Calculated properties

With HSE06, we obtain for Pd on Ga's site in zinc-blende GaAs [F-43m] (charge 0, spin 3/2, about Td symmetry, nucleus: As with 4 Ga at 2.45 to 2.46 Å, 6.18 Å from the atom with the most spin, mean of 12 alike) (remark: the ground state is unsure; the isotropic part lacks core polarization; in a test radical the isotropic part was over 25% off the all-electron value) a principal HFCC A(⁷⁵As), smallest in magnitude of 8.35 MHz, an intermediate-magnitude principal value of the ⁷⁵As hyperfine tensor of 8.64 MHz and a ⁷⁵As principal hyperfine coupling constant of largest magnitude of 20.4 MHz.